{"compound": "tetragonal Ru2TiP2", "space_group": "No. 139", "system": "in the unit cell of ScRu2P2", "method": "TM", "electronic DOS in a window of about ±0.2 eV centered on the Fermi energy [states/eV per atom]": 0.551}
{"compound": "CaLa", "space_group": "P4/nmm", "method": "LDA", "electronic DOS in a window of about ±0.2 eV centered on the Fermi energy [states/eV per atom]": 1.224}
{"compound": "Sr2Au2ZnSi5", "space_group": "Amm2", "system": "+1% uniaxial strain along [100]", "method": "mBEEF", "electronic DOS in a window of about ±0.2 eV centered on the Fermi energy [states/eV per atom]": 0.358, "E(ε) − E(0) [meV per atom]": 0.422, "stress along the uniaxial loading direction (positive for tension) [GPa]": 0.707}
{"compound": "rock-salt ZrN", "space_group": "Fm-3m", "system": "-0.8% biaxial strain in the (111) plane", "method": "LAK", "electronic DOS in a window of about ±0.2 eV centered on the Fermi energy [states/eV per atom]": 0.330, "mean magnitude of the group velocity on the Fermi surface [10⁵ m/s]": 10.20, "E(ε) − E(0) [meV per atom]": 2.180, "mean biaxial stress (tension positive) [GPa]": -3.434}
{"compound": "Pd2AuZn3", "space_group": "P4/mmm", "method": "AM05", "electronic DOS in a window of about ±0.2 eV centered on the Fermi energy [states/eV per atom]": 0.295}
{"compound": "trigonal Au2LaSrP2", "space_group": "No. 164", "system": "under uniaxial strain of -2.4% in the [11-20] direction", "method": "r2SCAN-L", "electronic DOS in a window of about ±0.2 eV centered on the Fermi energy [states/eV per atom]": 0.358}
{"compound": "orthorhombic BAl3P3Sb", "space_group": "No. 25", "method": "AM05", "electronic DOS in a window of about ±0.2 eV centered on the Fermi energy [states/eV per atom]": 0.151}
{"compound": "cubic AlCu5", "space_group": "No. 216", "method": "PBEsol", "electronic DOS in a window of about ±0.2 eV centered on the Fermi energy [states/eV per atom]": 0.444, "intraband plasma frequency ωp (isotropic average) [eV]": 7.469, "direction-averaged resistivity scaling figure of merit (ρ0λ) [10⁻¹⁶ Ω m²]": 7.662}
{"compound": "hexagonal Co2Cr", "space_group": "No. 194", "method": "LDA", "electronic DOS in a window of about ±0.2 eV centered on the Fermi energy [states/eV per atom]": 1.057, "modulus of rigidity (Hill average) [GPa]": 147.5, "aggregate Young's modulus Y (VRH) [GPa]": 380.8, "elastic tensor component C11 [GPa]": 515.9, "elastic tensor component C12 [GPa]": 230.1, "elastic tensor component C13 [GPa]": 159.8}
{"compound": "β-zirconium monosilicide", "method": "optB88-vdW", "electronic DOS in a window of about ±0.2 eV centered on the Fermi energy [states/eV per atom]": 0.289}
{"compound": "orthorhombic Al5Cu3", "space_group": "No. 42", "system": "in the unit cell of Ag3Al5", "method": "r2SCAN", "electronic DOS in a window of about ±0.2 eV centered on the Fermi energy [states/eV per atom]": 0.371}
{"compound": "tetragonal ScGeS", "space_group": "No. 129", "method": "PBEsol", "electronic DOS in a window of about ±0.2 eV centered on the Fermi energy [states/eV per atom]": 0.317, "intraband plasma frequency ωp (isotropic average) [eV]": 5.656, "ab-plane unscreened plasma frequency [eV]": 6.823, "ωp ∥ c [eV]": 1.693, "direction-averaged resistivity scaling figure of merit (ρ0λ) [10⁻¹⁶ Ω m²]": 14.47, "basal-plane ρλ [10⁻¹⁶ Ω m²]": 10.26}